Computed values

monoclinic ZrO2, point defect In_Zr, charge 0, spin 1/2, about C1 symmetry, nucleus: Zr with 7 O at 2.09 to 2.20 Å, 2.09 Å from the atom with the most spin
functional: PBEsol on HSE06 geometries
remark: a lower, rearranged state exists; the isotropic part is numerically unsure by about 3 MHz; the isotropic part lacks core polarization
a_iso(⁹¹Zr): 9.71 MHz